[r2SCAN] Ca2AgSn (space group P4/mmm): Ca 3d partial density of states at the Fermi level per eV per Ca atom = 0.28, Ag 4d partial density of states at the Fermi level per eV per Ag atom = 0.031, Sn 5s partial density of states at the Fermi level per eV per Sn atom = 0.032, Sn 5p partial density of states at the Fermi level per eV per Sn atom = 0.57
[r2SCAN+rVV10] AgTaTe4 (space group P-1): Ag 4d partial density of states at the Fermi level per eV per Ag atom = 0.054, Ta 5d partial density of states at the Fermi level per eV per Ta atom = 0.16, Te 5s partial density of states at the Fermi level per eV per Te atom = 0.009, Te 5p partial density of states at the Fermi level per eV per Te atom = 0.21